Crystal  Case  Method  Remark  Result
clean Mo(110)  B atom (in BH2; bonded to 2 H, and to 4 Mo of the surface) of the adsorbed product of the step BH3 → BH2* + H*, areal coverage of 0.89 per square nanometer  r2SCAN ΔSCF on r2SCAN+rVV10 geometries  its lab check passed, but had no case like this; the product may have lower forms  boron 1s electron binding energy below the Fermi level after calibration against a single experimental peak 188.09 eV
α-cristobalite SiO₂(101) surface with 4.9 single silanol groups per nm²  B atom (in BClHO; bonded to O and Cl, and to O of the surface) of the adsorbed product of the step O-BCl2* + H2O → O-BCl(OH)* + HCl (earlier: BCl3 binds at O-H and loses Cl as HCl), areal coverage of 0.61 per square nanometer  HSE06 ΔSCF on r2SCAN+rVV10 geometries  its lab check passed, but had no case like this; the product may have lower forms  B 1s binding energy (referenced to the vacuum level of the adsorbate-free surface, calibrated to one measured line) 199.00 eV